CaLaAlO4 [I4mm], germanium-on-aluminum substitution (Ge_Al), 1-in-5 replacement by HSE06 (remark: doubtful) -> net spin moment of the cell 0.500 μB, largest spin moment on one atom 0.091 μB
Th4O4Se3S [I4mm] by SevenNet-0 (machine-learned potential) -> shear modulus (Hill average) 45.35 GPa, Young's modulus (Hill average) 119.8 GPa, highest zone-centre vibration of the computed cell 477.1 cm⁻¹, energy of mixing from ThOSe and ThOS in the P4/nmm structure 3.145 meV/atom, Poisson's ratio (Hill average) 0.321, longitudinal speed of sound in a polycrystal 4.335 km/s
corundum-type In2O3 [R-3c], (0001) surface, 7.3 Å film by HSE06@PBE -> ionization energy 7.90 eV; vs observed: In2O3 (Ia-3): ionisation energy = 8.15 eV
LiZnN, thin (110)-oriented layer, thickness ~10 Å, In replacing the outermost Li atoms by rSCAN -> ionization energy 4.38 eV